DFT results

r2SCAN predicts that In₂Ta₃S₆ (R32, No. 155) has a shear elastic modulus of 27 GPa and a Young modulus of 63 GPa.

r2SCAN predicts that Co₃Al₂B₂ (P2/m, No. 10) has a shear elastic modulus of 117 GPa and a Young modulus of 295 GPa.

r²SCAN+rVV10 predicts that Na₅Nd₄Si₄O₁₆F (I-4, No. 82) has a shear elastic modulus of 44 GPa and a Young modulus of 115 GPa.

r²SCAN+rVV10 gives La₂Rh₃Bi₂ (I2₁3, No. 199) a shear elastic modulus of 29 GPa and a Young modulus of 77 GPa.